Simulation summary

- hexagonal Mn5Si3 (P63/mcm): r2SCAN meta-GGA stabilisation of the most favourable collinear or non-collinear magnetic structure with respect to FM 0.0 meV per magnetic atom